{"formula": "Bi2OSCl2", "sg": "P-4m2", "xc": "SevenNet-l3i5 (machine-learned potential)", "volume [Å³/atom]": 22.4}
{"formula": "CuMnP", "sg": "P4/nmm", "xc": "MACE-MPA-0 (machine-learned potential)", "remark": "without LO-TO splitting", "highest zone-center phonon frequency [cm-1]": 351}